Ca$_5$GeSb$_2$ (Pnma) by r2SCAN+rVV10 => effective mass of electrons along the crystallographic b axis 0.59 m_0, electron effective mass m$_e$* along the a direction 0.82 m_0, electron m* (∥ c) 1.3 m_0
CsNaAg2Cl4 (I222) by r2SCAN+rVV10 => electron effective mass m$_e$* along the a direction 0.52 m_0, effective mass of electrons along the crystallographic b axis 0.58 m_0, electron m* (∥ c) 0.91 m_0
LaSO$_4$Br (C2/m) by r²SCAN => effective mass of electrons along the crystallographic b axis 11 m_0, electron m* (∥ c) 40 m_0
TaUKO$_6$ (Imma) by r²SCAN => effective mass of electrons along the crystallographic b axis 9.4 m_0
V$_2$ZrLi$_3$Se$_6$ (C2/m) by r²SCAN => effective mass of electrons along the crystallographic b axis 18 m_0, effective electron mass at 4° to the a direction 18 m_0
PuMg$_2$N$_3$ (Pnma) by r²SCAN => effective mass of electrons along the crystallographic b axis 2.6 m_0
C$_9$H$_{15}$NO$_2$ (P1) by r2SCAN+rVV10 => electron effective mass m$_e$* along the a direction 1.9 m_0, conduction-band effective mass at 10° from the c axis 26 m_0
NiSeO$_4$ (Pmn2$_1$) by r2SCAN+U => electron m* (∥ c) 0.46 m_0, effective mass of electrons along the crystallographic b axis 0.46 m_0, electron effective mass m$_e$* along the a direction 0.63 m_0
CeLaO$_2$Te (I4mm) by r²SCAN => electron eff. mass (ab plane) 1.5 m_0, electron m* (∥ c) 6.5 m_0
Bi2Te2Se (P21/m) by r2SCAN+rVV10 => effective electron mass at 2° to the a direction 0.063 m_0, effective mass of electrons along the crystallographic b axis 0.89 m_0, electron effective mass at 2° from the normal to the ab plane 2.3 m_0
BeRb$_2$Po$_2$ (Ibam) by r2SCAN+rVV10 => electron m* (∥ c) 0.18 m_0, effective mass of electrons along the crystallographic b axis 0.19 m_0, electron effective mass m$_e$* along the a direction 0.19 m_0
UInBr$_6$ (C2/m) by r2SCAN+rVV10 => conduction-band effective mass at 2° from the c axis 1.8 m_0
BiHSe$_2$O$_6$ (Cc) by r2SCAN+rVV10 => effective mass of electrons along the crystallographic b axis 1.2 m_0, effective electron mass at 9° to the a* axis 1.4 m_0, conduction-band effective mass at 9° from the c axis 3.2 m_0
Sn$_2$BaS$_4$ (Pnma) by r2SCAN+rVV10 => electron m* (∥ c) 0.53 m_0, effective mass of electrons along the crystallographic b axis 0.81 m_0, electron effective mass m$_e$* along the a direction 2.4 m_0
IrH$_2$Cl$_6$ (C2/c) by r2SCAN+rVV10 => effective mass of electrons along the crystallographic b axis 13 m_0, effective electron mass at 5° to the a direction 14 m_0, electron effective mass at 5° from the normal to the ab plane 33 m_0
Na3Dy2(BO3)3 (Amm2) by r²SCAN => electron m* (∥ c) 0.50 m_0, electron effective mass m$_e$* along the a direction 0.51 m_0, effective mass of electrons along the crystallographic b axis 0.64 m_0
VBeCsO$_4$ (Pnma) by r²SCAN => electron m* (∥ c) 2.2 m_0, electron effective mass m$_e$* along the a direction 3.6 m_0, effective mass of electrons along the crystallographic b axis 3.8 m_0
PdAg$_2$CaF$_6$ (C2/m) by r²SCAN => effective mass of electrons along the crystallographic b axis 6.2 m_0, electron effective mass at 5° from the normal to the ab plane 25 m_0
Ce3ScO4Br4 (Amm2) by r2SCAN+rVV10 => effective mass of electrons along the crystallographic b axis 5.9 m_0, electron effective mass m$_e$* along the a direction 6.2 m_0, electron m* (∥ c) 26 m_0
CdHgS$_2$ (Pmn2$_1$) by r2SCAN+rVV10 => electron effective mass m$_e$* along the a direction 0.090 m_0, electron m* (∥ c) 0.096 m_0, effective mass of electrons along the crystallographic b axis 0.098 m_0
ZrNp$_2$Cs$_2$Se$_6$ (C2/m) by r2SCAN+rVV10 => effective mass of electrons along the crystallographic b axis 0.21 m_0, electron effective mass perpendicular to the bc plane 0.72 m_0, electron m* (∥ c) 1.6 m_0
MoBe$_2$RbF$_8$ (R$\bar{3}$) by r2SCAN+U => electron eff. mass (ab plane) 30 m_0
Nb$_2$RbPSe$_{10}$ (Pc) by r2SCAN+rVV10 => conduction-band effective mass at 2° from the c axis 1.9 m_0, effective electron mass at 2° to the a* axis 7.9 m_0, effective mass of electrons along the crystallographic b axis 11 m_0
NbNpCsO$_6$ (Imma) by r²SCAN => electron effective mass m$_e$* along the a direction 2.0 m_0, electron m* (∥ c) 2.1 m_0, effective mass of electrons along the crystallographic b axis 2.4 m_0